| compound | space group | case | functional | result |
|---|---|---|---|---|
| AuFe2Pd6 | Fmmm | AFM, alternating (110) planes | DFT-PBEsol | theoretical density 12.21 g/cm³; average nearest-neighbour interatomic distance 2.638 Å |
| ordered Ge0.75Si0.25 | P2_1/m | - | CHGNet 0.3.0 (machine-learned potential) | volume 22.8 Å³ per atom |